First-principles data

Crystal	Symmetry	Case	Functional	Remark	Result
ZnTa2O6	Imm2	-	the RPA on the bulk modulus (on r²SCAN's orbitals)	-	B_RPA 193 GPa
Ti2V3C4	C2/m	-	r²SCAN	-	bulk modulus B_0 230 GPa
Mg3NiO4	Pm-3m	-	r²SCANh	-	cell volume per atom 9 Å³ per atom
RbCaPO4	P21/m	-	diffusion Monte Carlo on cohesion (with LDA's fixed nodes, against r²SCAN)	-	cohesive energy correction ΔE_coh from diffusion quantum Monte Carlo -0.02 eV/atom
cubic CdSe(100) surface	F-43m	-	r²SCAN	-	γ_surf 0.5 J/m2
SiTe(111) surface	Fm-3m	-	r²SCAN+rVV10	-	γ_surf 0.5 J/m2
BaPd5	P6/mmm	-	r²SCAN	-	G-modulus 42 GPa; E-modulus 112 GPa
Mg2CdTe3	Cc	-	r²SCAN	-	cell volume per atom 34 Å³ per atom
Hg2Cd3SeS4	Imm2	-	r²SCAN	-	D_calc 5.97 g/cm3; signed distance to the hull of all other phases (positive above) 23 meV per atom; cohesive energy 2.41 eV/atom
Fe5Ga2Si	R-3m	no spin	r²SCAN	-	cell volume per atom 11 Å³ per atom
Cd2ZnO3	Imm2	-	r²SCAN	-	G-modulus 22 GPa; E-modulus 62 GPa
Al2SnO4	Ama2	-	the RPA on a reaction (on r²SCAN's orbitals, with some energies from r²SCAN)	from its rivals	average potential for lithium uptake down to 1.5 V in the random phase approximation 2.30 V